{"compound": "Zr2HfCN2", "space_group": "No. 156", "method": "DFT (PBE)", "volume [Å³/atom]": 12}
{"compound": "ordered Sn0.5Si0.5O2", "space_group": "No. 5", "system": "(100)-plane biaxial strain: -3%", "method": "SevenNet-l3i5 (machine-learned potential)", "energy relative to the unstrained cell [meV/atom]": 5.092, "mean in-plane stress, positive in tension [GPa]": -1.365}
{"compound": "CuI", "space_group": "P3m1", "method": "PBE+D3(BJ)", "energy relative to the R3m structure [meV/atom]": -14.74}
{"compound": "lead(IV) fluoride", "space_group": "No. 139", "system": "P = 2 GPa", "method": "PBE+D3(BJ)", "computed band gap [eV]": 2.1}